Simulation summary

Formula & Symmetry & Functional & Remark & Result \\
\hline
CaYRh2O6 & Amm2 & r2SCAN meta-GGA & - & largest atomic moment 0.25 μB; magnetisation 0.00 T; lead of parallel spins over the best other order -4 meV per magnetic atom \\
MnPdP & P-62m & r2SCAN meta-GGA & - & largest atomic moment 3.89 μB; magnetisation 0.00 T; size of the spin polarisation at Fermi level 0.0 %; lead of parallel spins over the best other order -8 meV per magnetic atom \\
tetragonal As1 K1 Mn2 Te1 & No. 107 & r2SCAN+rVV10 & - & largest atomic moment 4.02 μB; magnetisation 0.00 T; lead of parallel spins over the best other order -402.3 meV per magnetic atom \\
trigonal Bi1 Ca1 Mn2 Sn1 & No. 156 & r2SCAN meta-GGA & - & largest atomic moment 4.24 μB; magnetisation 0.03 T; size of the spin polarisation at Fermi level 24 %; lead of parallel spins over the best other order -57 meV per magnetic atom \\
monoclinic Cu1 F5 K3 & No. 15 & r2SCAN meta-GGA & - & largest atomic moment 0.73 μB; magnetisation 0.00 T; lead of parallel spins over the best other order -2 meV per magnetic atom \\
trigonal Cl1 Mn2 N1 & No. 164 & r2SCAN+U+rVV10 & - & largest atomic moment 3.82 μB; magnetisation 0.00 T; size of the spin polarisation at Fermi level 0.0 %; lead of parallel spins over the best other order -362.7 meV per magnetic atom \\
cubic Be4 Mn1 Si1 & No. 216 & r2SCAN meta-GGA & - & largest atomic moment 1.67 μB; magnetisation 0.00 T; size of the spin polarisation at Fermi level 0.0 %; lead of parallel spins over the best other order -77 meV per magnetic atom \\
tetragonal B4 Ce1 & No. 127 & r2SCAN meta-GGA & the magnetic order is undecided & largest atomic moment 0.22 μB; magnetisation 0.06 T; size of the spin polarisation at Fermi level 30 %; lead of parallel spins over the best other order 0.0 meV per magnetic atom \\